First-principles data

Q: What does Boltzmann transport at a constant relaxation time (r2SCAN's bands fitted to HSE06's, with spin-orbit coupling) give for Zn2BiSb3 (P4_1) (temperature: 900, bands: hse06)?
A: The Seebeck coefficient α (no doping, 900 K) is -313 μV K⁻¹.